First-principles data

[r2SCAN meta-GGA] Yb₃Pt₂Ga₉ (space group Immm): Yb 5d partial density of states at the Fermi level per eV per Yb atom = 0.30, Yb 4f partial density of states at the Fermi level per eV per Yb atom = 1.22, Pt 5d partial density of states at the Fermi level per eV per Pt atom = 0.25, Ga 4s partial density of states at the Fermi level per eV per Ga atom = 0.020, Ga 4p partial density of states at the Fermi level per eV per Ga atom = 0.18